Q: What does r²SCAN+rVV10 give for a surface O atom (bonded to 3 Hf, and to Al of the adsorbate; 3.1 Å below the adsorbate-free surface's top heavy atom) beside intact adsorbed AlMe2Cl on HfO2 (amorphous, 6.7 surface F per nm²) (coverage 0.84 × 10¹⁴ cm⁻²) (remark: one small patch, and a learned potential made the glass; the surface is metastable, as it has a lower form)?
A: The shortest O–Hf bond length is 2.19 Å, the longest O-Hf bond distance is 2.29 Å and the surface–adsorbate O–Al bond length is 1.88 Å.